First-principles data

According to LDA, AgSnSb (space group F-43m, #216) (uniaxial [001] strain of +0.75%) has a total energy per atom referenced to zero strain of 0.044 meV/atom and a σ (uniaxial, tension positive) of 0.237 GPa.
At the HSE03 level, NiAs-type SnCu (space group P6_3/mmc, #194) (+2.4% equibiaxial strain in (10-10)) (remark: without LO-TO splitting) shows a highest Γ-point phonon frequency of 197 1/cm.
At the PBEsol level, Hf4RhPd (space group P4/mmm, #123) shows a compression modulus of 154 GPa.
According to optB88-vdW, Cs3K2AuSb2 (space group R-3m) (+2.4% biaxial strain in the (0001) plane, other dimensions held) has a total energy per atom referenced to zero strain of 6.076 meV/atom and a ⟨σ_∥⟩ (tension positive) of 0.911 GPa.